BeGaAlTe4 (space group I-4, No. 82), neutral missing tellurium atom, 35-atom cell, from the pure elements
functional: PET-OMat-S (machine-learned potential)
E_form: 2.24 eV